DFT results

## gas-phase ion-pair formation e⁻ + NbCl5(NMe3) → NbCl5⁻ + NMe3⁺ + e⁻
ωB97M-V//ωB97X-D3(BJ) results
remark: not checked against measurements
thermochemical onset at 0 K: 5.28 eV

## the aqueous cleavage of the Si-N bond of Si(OH)3-NHSiH3 (a cluster model of silicon nitride) by H3PO4, 6 further explicit waters, etchant at 1 mol/L, associative path
ωB97M-V/SMD//B3LYP-D4 results
remark: this method missed its lab check; the change with temperature is unreliable; ωB97M-V's Si-N barriers are far below those from measured etch rates
free energy of activation ΔG_act (80 °C, max. rise from reactants or any prior minimum): 48.2 kJ/mol
log10 of the reaction rate per bond in 1/s from the Eyring equation at 80 °C with 1 M etchant: 5.7
free energy of activation ΔG_act (160 °C, max. rise from reactants or any prior minimum): 65.3 kJ/mol
log10 of the reaction rate per bond in 1/s from the Eyring equation at 160 °C with 1 M etchant: 5.1

## amorphous In-Zn oxide (In:Zn = 1:2), O atom (bonded to 2 In and 2 Zn; 2.90 Å from the defect) at interstitial H (charge +1; as a hydroxyl; nearest metals Zn at 2.4 Å, Zn at 2.4 Å, Zn at 2.5 Å, Zn at 2.6 Å and In at 2.6 Å)
LAK on r2SCAN geometries results
remark: such values missed their lab check; a learned potential made the glass
C_Q(¹⁷O): -2.17 MHz

## hydroxylated monoclinic HfO2(001), with 7.6 bridging OH per nm², reaction O-H* + O-Ti(OiPr)3* → (O)2Ti(OiPr)2* + iPrOH (later ligand exchange; following O-H* + Ti(OiPr)4 → O-Ti(OiPr)3* + iPrOH; the grafted Ti is bonded to two O and one OH of the surface), 1.06 nm² cell
r2SCAN+rVV10 results
highest occupied orbital energy E_HOMO of the unreacted slab (vacuum level at zero): -6.17 eV
slab LUMO energy relative to vacuum before the reaction step: -2.14 eV
E_HOMO (slab, vs. vacuum, after reaction, any gas product removed): -6.15 eV
lowest unoccupied energy level of the product slab with respect to vacuum, without any gaseous by-product: -2.48 eV

## reactant complex of the gas-phase ligand exchange SiH(N(CH3)2)3 + AlCl3 → SiHCl(N(CH3)2)2 + Al(N(CH3)2)Cl2, singlet state
ωB97X-D3(BJ) results
Al–N distance (bond formed in the reaction): 1.96 Å
Mayer bond index of the Al-N bond that the reaction creates: 0.65

## Al(CH3CH(CH2)CH3)3Cl adsorbed on Al/Ru-terminated RuAl(110)
optB88-vdW//rev-vdW-DF2 results
remark: the same calculation in rev-vdW-DF2 missed its lab check
formation energy w.r.t. Al(s) + CH4(g) + HCl(g) + H2(g): 4.19 eV

## wurtzite aluminum nitride, Mg–C defect pair (Mg_Al–C_N), energetically preferred configuration in each charge state
DD-r2SCAN results
remark: not checked against measurements
minimum eigenvalue of the elastic dipole tensor P(q = -1), electron chemical potential at the VBM (positive for a defect that expands the host): 0.8 eV
middle of the three eigenvalues of the elastic dipole P, charge state q = -1, Fermi level pinned at the VBM, P > 0 for expansion: 18.7 eV
P_1 in the -1 charge state for E_F = E_v (elastic dipole principal values ordered P_1 ≥ P_2 ≥ P_3, positive for dilatation of the crystal): 18.7 eV

## 2H-stacked MoTe2 (P63/mmc) in which oxygen substitutes for 2.08% of the tellurium atoms (impurity density 5.4×10²⁰ cm⁻³), bulk layered compound, periodic impurities in the neutral charge state, lattice vectors from r2SCAN+rVV10 before doping, SOC off
r2SCAN on r2SCAN+rVV10 geometries results
remark: not checked against measurements
dopant scattering strength for electrons 0.02 eV from the band edge at scattering vector 0.59 Å⁻¹, as rms matrix element times cell volume: 34 eV Å³